{"formula": "CaRuAsF", "sg": "P4/nmm", "case": "(100) surface, 6.0 Å film", "xc": "HSE06", "work function [eV]": 3.89}
{"formula": "(110)-oriented full-Heusler Ba₂AuSb surface", "case": "slab thickness = 11.5 Å", "xc": "PBEsol+D3", "electron affinity [eV]": 2.70}
{"formula": "BaMgCu", "sg": "P4/nmm", "case": "(100) surface, 8.7 Å film", "xc": "PET-MAD-S 1.6 (machine-learned potential)", "surface energy [J/m²]": 0.65}
{"formula": "Ta6Ni7", "sg": "R-3m", "xc": "HSE06", "density of states within about 0.4 eV of the Fermi level [states/eV per atom]": 0.746}
{"formula": "Ag₂Al₂S₂TeSe", "sg": "P1", "xc": "r2SCAN", "volume [Å³ per atom]": 24.1}
{"formula": "In₇GaSe₇S", "sg": "Pm", "case": "neutral selenium vacancy defect (site 2 of 7), 32-atom supercell", "xc": "LDA", "calculated widest gap near the Fermi level [eV]": 0.356, "calculated gap between filled and empty levels [eV]": 0.356}
{"formula": "(110)-oriented dimanganese arsenide surface", "sg": "F4̄3m", "case": "slab thickness = 9.7 Å", "xc": "LDA", "remark": "doubtful", "density of states within about 0.2 eV of the Fermi level [states/eV per atom]": 0.829, "spin polarisation near the Fermi level [%]": 47.66, "largest spin moment on one atom [μB]": 2.566}
{"formula": "(110)-oriented Co₂ZnGe surface", "sg": "P4/mmm", "case": "slab thickness = 8.0 Å", "xc": "r2SCAN", "density of states within about 0.2 eV of the Fermi level [states/eV per atom]": 0.761}
{"formula": "Sc₄Zn", "sg": "I4/mmm", "xc": "optPBE-vdW", "density of states within about 0.4 eV of the Fermi level [states/eV per atom]": 1.516}
{"formula": "Th₅Pb₃", "sg": "P6₃/mcm", "case": "gallium substituting for lead, 1 out of 12", "xc": "HSE06", "density of states within about 0.4 eV of the Fermi level [states/eV per atom]": 0.551}
{"formula": "NbW2MoS8", "sg": "P1", "xc": "r2SCAN+rVV10", "density of states within about 0.4 eV of the Fermi level [states/eV per atom]": 0.269}
{"formula": "LiI", "sg": "Fm-3m", "case": "S substituting for I, 1 in 27", "xc": "PBEsol", "substitution energy [eV]": 2.05}
{"formula": "(110)-oriented InGeI₃ surface", "sg": "Cmcm", "case": "slab thickness = 12.4 Å", "xc": "r2SCAN", "remark": "doubtful: the cells may differ in a second way, such as a distortion that only some of them made, so their differences needn't come from the stated change", "surface energy [J/m²]": 0.12}
{"formula": "2H-silicon carbide", "case": "iridium substituting for silicon, x_Ir = 4.17%", "xc": "LMBJ", "net spin moment of the cell [μB]": 1, "largest spin moment on one atom [μB]": 0.404}
{"formula": "CdZn₅SSe₅", "sg": "P3m1", "case": "neutral selenium vacancy defect (site 2 of 5), 36-atom supercell", "xc": "HSE06", "calculated widest gap near the Fermi level [eV]": 2.390, "calculated gap between filled and empty levels [eV]": 2.390}
{"formula": "(100)-oriented trirutile Ta₂VO₆ surface", "case": "slab thickness = 4.8 Å", "xc": "PET-OMat-S (machine-learned potential)", "remark": "not the ground state", "surface energy [J/m²]": 1.01}